Computed values

arsenopyrite-type OsAsS by PBEsol → average of the 7 shortest interatomic distances from the Os site 2.463 angstrom